With r²SCAN, we obtain for rhombohedral Sc8C3ON3 (space group R-3m) a real dielectric function ε_1(633 nm) of 3.9 and an imaginary part of the relative permittivity at 633 nm of 7.2.